{"formula": "monoclinic hafnium oxide", "case": "complex formed by a F-on-O substitution and H in an interstitial position (F_O–H_i), on the O site with 3 Hf neighbours at a mean 2.08 Å, net spin 0 μB at charge 0 and 1 μB at charge -1", "xc": "HISS", "remark": "one charge is never the lowest (negative U)", "mass-weighted atomic displacement between the relaxed 0 and -1 charge states [amu^½ Å]": 2.49, "largest atom displacement on changing charge state, 0/-1 [Å]": 0.20}
{"formula": "single oxygen vacancy near the interface between (100)-oriented orthorhombic Hf0.5Zr0.5O2 and the amorphous SiO2 beneath it", "case": "4.6 Å into the amorphous SiO2 from interface 2, at a site bonded to 2 Si", "xc": "HSE06 hybrid DFT", "remark": "one site in one model; not converged with the cell's size; this method missed its lab check; includes rebonding", "ΔQ between the relaxed geometries of charge states +2 and 0 [amu^½ Å]": 17.2}
{"formula": "β-silicon nitride", "case": "S-on-N substitution (S_N), on the N site with 3 Si neighbours at a mean 1.73 Å, net spin 1 μB at charge 0 and 0 μB at charge -1", "xc": "HSE06 hybrid DFT", "remark": "one charge is never the lowest (negative U)", "mass-weighted atomic displacement between the relaxed 0 and -1 charge states [amu^½ Å]": 2.22, "largest atom displacement on changing charge state, 0/-1 [Å]": 0.38}
{"formula": "β-Ga2O3", "sg": "C2/m", "case": "Tc on Ga's site, on the Ga site with 6 O neighbours at a mean 2.00 Å, net spin 3 μB at charge +1 and 2 μB at charge 0", "xc": "HSE06 hybrid DFT", "mass-weighted atomic displacement between the relaxed +1 and 0 charge states [amu^½ Å]": 1.33, "largest atom displacement on changing charge state, +1/0 [Å]": 0.10}
{"formula": "zircon-type hafnium silicate", "case": "Hf-site vacancy (V_Hf), net spin 0 μB at charge -2 and 1 μB at charge -3", "xc": "DD-r2SCAN", "remark": "one charge is never the lowest (negative U)", "mass-weighted atomic displacement between the relaxed -2 and -3 charge states [amu^½ Å]": 6.26, "largest atom displacement on changing charge state, -2/-3 [Å]": 0.87}
{"formula": "monoclinic ZrO2", "sg": "P21/c", "case": "vacancy of Zr, net spin 1 μB at charge -1 and 0 μB at charge -2, in a metastable form at charge -1", "xc": "DD-r2SCAN", "remark": "one charge is never the lowest (negative U)", "mass-weighted atomic displacement between the relaxed -1 and -2 charge states [amu^½ Å]": 3.66, "largest atom displacement on changing charge state, -1/-2 [Å]": 0.41}
{"formula": "diamond cubic silicon", "sg": "No. 227", "case": "complex formed by substitutional Al and substitutional Au (Al_Si–Au_Si), net spin 1 μB at charge +1 and 2 μB at charge 0", "xc": "HSE06 hybrid DFT", "remark": "the spin is unsure", "mass-weighted atomic displacement between the relaxed +1 and 0 charge states [amu^½ Å]": 1.70, "largest atom displacement on changing charge state, +1/0 [Å]": 0.08}
{"formula": "V_N near the Si3N4/Si(001) interface", "case": "0.2 Å into the amorphous Si3N4 from interface 2, at a site bonded to 3 Si", "xc": "HSE06 hybrid DFT", "remark": "one site in one model; a nearby site is lower; a lower state of another sort isn't counted; this method missed its lab check; includes rebonding", "ΔQ between the relaxed geometries of charge states +3 and +1 [amu^½ Å]": 12.5}
{"formula": "HZO", "sg": "No. 7", "case": "O-site vacancy (V_O), on the O site with 2 Hf + 2 Zr neighbours at a mean 2.19 Å, net spin 1 μB at charge -1 and 0 μB at charge -2", "xc": "DD-r2SCAN", "mass-weighted atomic displacement between the relaxed -1 and -2 charge states [amu^½ Å]": 1.98, "largest atom displacement on changing charge state, -1/-2 [Å]": 0.11}
{"formula": "interstitial H near the interface of pseudomorphic Si0.5Ge0.5 on Si(001)", "case": "4.2 Å into the Si0.5Ge0.5 from interface 1, bonded to 2 Si at charge +1, bonded to 1 Si at charge -1", "xc": "HSE06 hybrid DFT", "remark": "one site in one model; this method missed its lab check; includes rebonding", "ΔQ between the relaxed geometries of charge states +1 and -1 [amu^½ Å]": 5.7}
{"formula": "(Ga2Al)≡N• dangling bond near the Si3N4/polar Al0.25Ga0.75N interfaces", "case": "1.0 Å into the Al0.25Ga0.75N from interface 2, the N face, (000-1), of Al0.25Ga0.75N against Si3N4", "xc": "HSE06 hybrid DFT", "remark": "one site in one model; the defect moves or rebonds away from this site; this method failed its lab check on Si and SiC; includes rebonding", "ΔQ between the relaxed geometries of charge states +1 and -1 [amu^½ Å]": 5.9}
{"formula": "alpha-quartz SiO2", "sg": "P3221", "case": "Zn on Si's site, net spin 2 μB at charge +2 and 1 μB at charge +1", "xc": "DD-r2SCAN", "remark": "it has rearranged away from the named sites; the same atoms are lower as another defect; the spin is unsure", "mass-weighted atomic displacement between the relaxed +2 and +1 charge states [amu^½ Å]": 4.89, "largest atom displacement on changing charge state, +2/+1 [Å]": 0.43}
{"formula": "germanium-I", "case": "substitutional Rh (Rh_Ge), net spin 0 μB at charge +1 and 1 μB at charge 0", "xc": "HISS", "mass-weighted atomic displacement between the relaxed +1 and 0 charge states [amu^½ Å]": 3.13, "largest atom displacement on changing charge state, +1/0 [Å]": 0.13}
{"formula": "InGaZnO4", "sg": "P2/m", "case": "interstitial Ga, with its cations ordered, net spin 1 μB at charge +2 and 0 μB at charge +1, in a metastable form at charge +2", "xc": "DD-r2SCAN", "remark": "one charge is never the lowest (negative U); the same atoms are lower as another defect", "mass-weighted atomic displacement between the relaxed +2 and +1 charge states [amu^½ Å]": 1.67, "largest atom displacement on changing charge state, +2/+1 [Å]": 0.11}
{"formula": "near-interfacial O_i defect in an a-Al2O3/a-InGaZn4O7 stack", "case": "2.5 Å into the amorphous InGaZn4O7 from interface 2, bonded to 3 In at charge 0, bonded to 3 In at charge -2", "xc": "HSE06 hybrid DFT", "remark": "one site in one model; a metastable level; the glass itself may hold the carrier; the defect moves or rebonds away from this site; this method missed its lab check; includes rebonding", "ΔQ between the relaxed geometries of charge states 0 and -1 [amu^½ Å]": 19.4}
{"formula": "V_O near the Al2O3/Ge(001) interface", "case": "3.5 Å into the amorphous Al2O3 from interface 1, the upper (001) face of Ge against Al2O3, at a site bonded to 3 Al", "xc": "HSE06 hybrid DFT", "remark": "one site in one model; a metastable level; this method missed its lab check; includes rebonding", "ΔQ between the relaxed geometries of charge states +1 and 0 [amu^½ Å]": 6.2}
{"formula": "interstitial H near the interface of SiO2 on 4H-SiC(1-100)", "case": "5.6 Å into the amorphous SiO2 from interface 2, bonded to 1 O at charge +1, bonded to 1 Si at charge -1", "xc": "HSE06 hybrid DFT", "remark": "one site in one model; this method missed its lab check; includes rebonding", "ΔQ between the relaxed geometries of charge states +1 and -1 [amu^½ Å]": 5.0}
{"formula": "4H-silicon carbide", "case": "Be-on-C substitution (Be_C), on the quasi-cubic site of C, net spin 2 μB at charge +2 and 3 μB at charge +1, in a metastable form at charge +2", "xc": "HSE06 hybrid DFT", "remark": "it has rearranged away from the named sites; one charge is never the lowest (negative U)", "mass-weighted atomic displacement between the relaxed +2 and +1 charge states [amu^½ Å]": 6.08, "largest atom displacement on changing charge state, +2/+1 [Å]": 1.82}
{"formula": "an O vacancy near the interface of HfO2/SiO2 on Si(001)", "case": "2.2 Å into the amorphous SiO2 from interface 4, the lower (001) face of Si against SiO2, at a site bonded to 2 Si", "xc": "HSE06 hybrid DFT", "remark": "one site in one model; one charge is only metastable; a nearby site is lower; a lower state of another sort isn't counted; this method missed its lab check; includes rebonding", "ΔQ between the relaxed geometries of charge states +2 and +1 [amu^½ Å]": 7.3}
{"formula": "hexagonal gallium nitride", "case": "complex formed by a Ge-on-Ga substitution and H in an interstitial position (Ge_Ga–H_i), net spin 1 μB at charge +1 and 0 μB at charge 0, in a metastable form at charge 0", "xc": "r2SCAN meta-GGA", "remark": "one charge is never the lowest (negative U); the pair isn't bound at some charges", "mass-weighted atomic displacement between the relaxed +1 and 0 charge states [amu^½ Å]": 2.19, "largest atom displacement on changing charge state, +1/0 [Å]": 0.21}
{"formula": "H interstitial near the Al2O3/4H-SiC(0001) interface", "case": "4.8 Å into the 4H-SiC from interface 2, the C face, (000-1), of 4H-SiC against Al2O3, bonded to 1 C + 1 Si at charge +1, bonded to 3 Si at charge -1", "xc": "HSE06 hybrid DFT", "remark": "one site in one model; this method missed its lab check; includes rebonding", "ΔQ between the relaxed geometries of charge states +1 and -1 [amu^½ Å]": 2.5}
{"formula": "near-interfacial H_i defect in an a-HfO2/a-InGaZn4O7 stack", "case": "3.4 Å into the amorphous InGaZn4O7 from interface 1, bonded to 1 O at charge +1, bonded to 2 Zn at charge -1", "xc": "HSE06 hybrid DFT", "remark": "one site in one model; one charge is only metastable; a charge may be bound only by the small cell; this method missed its lab check; includes rebonding", "ΔQ between the relaxed geometries of charge states +1 and 0 [amu^½ Å]": 14.4}
{"formula": "zincblende SiGe", "sg": "No. 216", "case": "Ni-on-Si substitution (Ni_Si), an ordered alloy, net spin 1 μB at charge +1 and 2 μB at charge 0", "xc": "r2SCAN meta-GGA", "remark": "the same atoms are lower as another defect; the spin is unsure", "mass-weighted atomic displacement between the relaxed +1 and 0 charge states [amu^½ Å]": 1.35, "largest atom displacement on changing charge state, +1/0 [Å]": 0.06}
{"formula": "corundum (alumina)", "case": "Al-site vacancy (V_Al), net spin 1 μB at charge -2 and 0 μB at charge -3", "xc": "DD-r2SCAN", "mass-weighted atomic displacement between the relaxed -2 and -3 charge states [amu^½ Å]": 1.62, "largest atom displacement on changing charge state, -2/-3 [Å]": 0.19}
{"formula": "an O dangling bond (backed by two Hf) near the interface of amorphous HfO2 on monolayer MoS2", "case": "1.2 Å into the amorphous HfO2 from interface 1", "xc": "HSE06+D3(BJ)", "remark": "one site in one model; the glass itself may hold the carrier; this method missed its lab check; includes rebonding", "ΔQ between the relaxed geometries of charge states +1 and -1 [amu^½ Å]": 15.8}